Q: What does GGA-PBEsol give for the (11-20) surface of MgZnSSe [R3m] (4.0 Å film)?
A: The mean nearest-neighbor separation is 2.318 Å, the z_max − z_min of the slab's atomic positions is 2.572 Å and the min. internuclear distance is 2.226 Å.

Q: What does PBE+D3(BJ) give for a Sn atom occupying an In lattice site in InS [P63/mmc] (1-in-16 replacement) (remark: doubtful: the moment doesn't fit the electron count, so bands are partly filled on this k-mesh)?
A: The net spin magnetic moment per cell is 0.717 μB and the largest local spin magnetic moment μ_spin is 0.086 μB.

Q: What does DFT-LDA give for a (100)-oriented Ni2Ir3 surface [C2/m] (7.5 Å thin film)?
A: The density of states N(E) averaged over approximately EF ± 0.2 eV is 1.593 states/eV per atom.

Task: estimate the r²SCAN result for a thin (100)-oriented layer of MnP (about 10 Å thick, with boron in place of the outermost phosphorus).
Answer: density of states N(E) averaged over approximately EF ± 0.2 eV 0.541 states/eV per atom, spin polarization near EF -8.79 % and largest local spin magnetic moment μ_spin 2.366 μB